{"compound": "amorphous InGaZnO₄ quenched at 270 K/ps", "system": "In atom (bonded to 5 O at 2.03 to 2.20 Å) (the lower in coupling of 2 such), quenched sample no. 3, free of defects", "method": "r²SCAN with semicore states", "remark": "such values missed their lab check, which had only other elements; a learned potential made the glass", "¹¹⁵In quadrupole coupling C_Q (eQV_zz/h) [MHz]": -235}
{"compound": "amorphous In-Ga oxide (In:Ga = 3:1)", "system": "In atom (bonded to 6 O; to 5 O without the defect; 3.92 Å from the defect) at interstitial H (charge -1; as H on metal; nearest metals Ga at 1.5 Å, In at 2.3 Å, In at 2.5 Å, In at 3.3 Å and Ga at 3.4 Å)", "method": "HSE06 on r²SCAN geometries", "remark": "such values missed their lab check, which had only other elements; a learned potential made the glass; usually not the lowest form at this charge; includes a lasting rearrangement of the glass", "¹¹⁵In quadrupole coupling C_Q (eQV_zz/h) [MHz]": -309}
{"compound": "a-InZnO (In:Zn = 1:3)", "system": "In atom (bonded to 5 O; 2.36 Å from the defect) at interstitial H (charge -1; as a hydroxyl; nearest metals Zn at 2.2 Å, In at 2.4 Å, Zn at 2.5 Å, In at 2.6 Å and Zn at 2.6 Å)", "method": "r2SCAN", "remark": "such values missed their lab check, which had only other elements; a learned potential made the glass; it may ionize in a larger cell; metals trap two of the electrons, and in HSE06 such forms are almost never as stable as charge +1; includes a lasting rearrangement of the glass", "¹¹⁵In quadrupole coupling C_Q (eQV_zz/h) [MHz]": 216, "η (EFG)": 0.48}
{"compound": "amorphous In-Ga-Zn-O (In:Ga:Zn = 3:1:1)", "system": "In atom (bonded to 6 O; 3.86 Å from the defect) at an O vacancy holding one H (charge +1; as H on metal; the missing O was bonded to 3 In and 1 Ga; nearest metals Ga at 2.0 Å, In at 2.3 Å, In at 2.4 Å, In at 2.5 Å and In at 2.9 Å)", "method": "r2SCAN", "remark": "such values missed their lab check, which had only other elements; a learned potential made the glass", "¹¹⁵In quadrupole coupling C_Q (eQV_zz/h) [MHz]": 230, "η (EFG)": 0.88}
{"compound": "amorphous In-Ga-Zn-O (In:Ga:Zn = 4:1:1)", "system": "In atom (bonded to 5 O; 2.62 Å from the defect) at interstitial H (charge +1; as a hydroxyl; nearest metals Zn at 2.4 Å, In at 2.5 Å, In at 2.6 Å, In at 2.7 Å and In at 2.7 Å)", "method": "r2SCAN", "remark": "such values missed their lab check, which had only other elements; a learned potential made the glass; the sign means little, as η is near 1", "¹¹⁵In quadrupole coupling C_Q (eQV_zz/h) [MHz]": 194, "η (EFG)": 0.97}
{"compound": "amorphous In-Ga-Zn oxide (In:Ga:Zn = 3:1:2)", "system": "In atom (bonded to 5 O and 1 H; to 6 O without the defect; 2.10 Å from the defect) at an O vacancy holding one H (charge +1; as H on metal; the missing O was bonded to 2 In, 1 Ga and 1 Zn; nearest metals Zn at 1.8 Å, In at 2.0 Å, In at 2.1 Å, Ga at 2.8 Å and Ga at 3.5 Å)", "method": "LAK on r²SCAN geometries", "remark": "such values missed their lab check, which had only other elements; a learned potential made the glass", "¹¹⁵In quadrupole coupling C_Q (eQV_zz/h) [MHz]": -200}
{"compound": "amorphous In-Ga-Zn oxide (In:Ga:Zn = 2:1:1)", "system": "In atom (with a share of the trapped electrons; neighbours O at 2.08, 2.19, 2.29, 2.49 and 2.51 Å; nearest metal Ga at 2.62 Å; 2.97 Å from the defect) at interstitial H (charge -1; as a hydroxyl; nearest metals In at 2.8 Å, In at 2.8 Å, In at 2.9 Å, In at 3.0 Å and In at 3.1 Å)", "method": "LAK on r²SCAN geometries", "remark": "such values missed their lab check, which had only other elements; a learned potential made the glass; it may ionize in a larger cell; metals trap two of the electrons, and in HSE06 such forms are almost never as stable as charge +1; includes a lasting rearrangement of the glass", "¹¹⁵In quadrupole coupling C_Q (eQV_zz/h) [MHz]": -394, "η (EFG)": 0.21}
{"compound": "In₂O₃ with an amorphous structure", "system": "In atom (bonded to 6 O; 2.86 Å from the defect) at interstitial H (charge -1; as a hydroxyl; nearest metals In at 2.6 Å, In at 2.7 Å, In at 2.7 Å, In at 2.8 Å and In at 2.9 Å)", "method": "LAK on r²SCAN geometries", "remark": "such values missed their lab check, which had only other elements; a learned potential made the glass; it may ionize in a larger cell; metals trap two of the electrons, and in HSE06 such forms are almost never as stable as charge +1", "¹¹⁵In quadrupole coupling C_Q (eQV_zz/h) [MHz]": 281}
{"compound": "amorphous In-Ga-Zn oxide (In:Ga:Zn = 5:1:3)", "system": "In atom (bonded to 5 O; 3.98 Å from the defect) at an O vacancy (charge 0; the missing O was bonded to 1 Ga and 2 Zn; nearest metals Ga at 1.6 Å, Zn at 1.7 Å, Zn at 1.7 Å, Zn at 3.0 Å and Zn at 3.2 Å)", "method": "LAK on r²SCAN geometries", "remark": "such values missed their lab check, which had only other elements; a learned potential made the glass", "¹¹⁵In quadrupole coupling C_Q (eQV_zz/h) [MHz]": -202}
{"compound": "amorphous In-Ga-Zn oxide (In:Ga:Zn = 1:4:1)", "system": "In atom (with a share of the trapped electrons; neighbours O at 2.13, 2.18, 2.20 and 2.26 Å; nearest metal Ga at 2.65 Å; 4.54 Å from the defect) at interstitial H (charge -1; as a hydroxyl; nearest metals Ga at 2.4 Å, In at 2.4 Å, Ga at 2.6 Å, Ga at 2.7 Å and Ga at 3.3 Å)", "method": "LAK on r²SCAN geometries", "remark": "such values missed their lab check, which had only other elements; a learned potential made the glass; metals trap two of the electrons, and in HSE06 such forms are almost never as stable as charge +1; includes a lasting rearrangement of the glass; the sign means little, as η is near 1", "¹¹⁵In quadrupole coupling C_Q (eQV_zz/h) [MHz]": -266, "η (EFG)": 0.85}
{"compound": "amorphous In-Ga-Zn-O (In:Ga:Zn = 2:2:1)", "system": "In atom (bonded to 6 O; to 5 O without the defect; 3.18 Å from the defect) at interstitial H (charge -1; as a hydroxyl; nearest metals Ga at 2.5 Å, In at 2.7 Å, Ga at 3.2 Å, In at 3.2 Å and Ga at 3.5 Å)", "method": "r2SCAN", "remark": "such values missed their lab check, which had only other elements; a learned potential made the glass; it may ionize in a larger cell; metals trap two of the electrons, and in HSE06 such forms are almost never as stable as charge +1; includes a lasting rearrangement of the glass", "¹¹⁵In quadrupole coupling C_Q (eQV_zz/h) [MHz]": 186, "η (EFG)": 0.66}
{"compound": "amorphous In-Zn oxide (In:Zn = 2:1)", "system": "In atom (bonded to 6 O; 2.92 Å from the defect) at an O vacancy holding two H (charge +2; as one H on metal and a hydroxyl; the missing O was bonded to 4 In; nearest metals In at 2.1 Å, In at 2.2 Å, In at 2.7 Å, In at 3.1 Å and In at 3.5 Å)", "method": "HSE06 on r²SCAN geometries", "remark": "such values missed their lab check, which had only other elements; a learned potential made the glass", "¹¹⁵In quadrupole coupling C_Q (eQV_zz/h) [MHz]": -221}
{"compound": "amorphous In-Ga-Zn-O (In:Ga:Zn = 10:1:1)", "system": "In atom (bonded to 5 O; 2.34 Å from the defect) at an O vacancy (charge +2; the missing O was bonded to 3 In; nearest metals In at 2.3 Å, In at 2.3 Å, In at 2.5 Å, In at 3.1 Å and In at 3.2 Å)", "method": "LAK on r²SCAN geometries", "remark": "such values missed their lab check, which had only other elements; a learned potential made the glass", "¹¹⁵In quadrupole coupling C_Q (eQV_zz/h) [MHz]": 123}
{"compound": "a-InZnO (In:Zn = 5:1)", "system": "In atom (bonded to 4 O at 2.04 to 2.09 Å), quenched sample no. 1, free of defects", "method": "r²SCAN with semicore states", "remark": "such values missed their lab check, which had only other elements; a learned potential made the glass", "¹¹⁵In quadrupole coupling C_Q (eQV_zz/h) [MHz]": 193}
{"compound": "a-InGaO (In:Ga = 2:1)", "system": "In atom (bonded to 6 O; 3.90 Å from the defect) at interstitial H (charge -1; as a hydroxyl; nearest metals Ga at 2.4 Å, In at 2.4 Å, Ga at 2.4 Å, In at 2.7 Å and Ga at 2.7 Å)", "method": "LAK on r²SCAN geometries", "remark": "such values missed their lab check, which had only other elements; a learned potential made the glass; the structure isn't a minimum in HSE06; metals trap two of the electrons, and in HSE06 such forms are almost never as stable as charge +1", "¹¹⁵In quadrupole coupling C_Q (eQV_zz/h) [MHz]": -288}
{"compound": "amorphous In-Ga-Zn-O (In:Ga:Zn = 5:1:6)", "system": "In atom (bonded to 6 O; 2.37 Å from the defect) at an O vacancy holding two H (charge +2; as one H on metal and a hydroxyl; the missing O was bonded to 1 In and 3 Zn; nearest metals Zn at 1.8 Å, In at 2.0 Å, Zn at 2.4 Å, Zn at 2.4 Å and In at 3.6 Å)", "method": "LAK on r²SCAN geometries", "remark": "such values missed their lab check, which had only other elements; a learned potential made the glass; includes a lasting rearrangement of the glass", "¹¹⁵In quadrupole coupling C_Q (eQV_zz/h) [MHz]": 181}